First-principles data

In₄Sn₃O₁₂ [P1, triclinic], Zr_In defect, site 1a at 0 0 0 by r²SCAN with HSE06 band edges (remark: further charges may be stable; Its formation energy is below zero at every Fermi level, so either the crystal takes up this defect in bulk, or a competing phase that would limit it isn't listed) -> (+1/0) donor level above the valence band 2.74 eV, (+1/0) donor level below the conduction band 0.01 eV
PtP₂S₆ [C2, monoclinic], Cl_S defect, site 4c at 0.24 -0.0 0.76 by DD-RSH-CAM -> (+1/0) donor level above the valence band 0.61 eV, (+1/0) donor level below the conduction band 1.48 eV, (0/-1) acceptor level above the valence band 1.78 eV, (0/-1) acceptor level below the conduction band 0.31 eV